Simulation summary

Q: What does RPBE at r2SCAN's lattice give for Be_{i}–Fe_{Ga} in wurtzite gallium(III) nitride (defect charge 0, Cs point symmetry)?
A: The mean separation of the defect's beryllium atom from 2 neighbouring nitrogen atoms is 1.623 angstrom.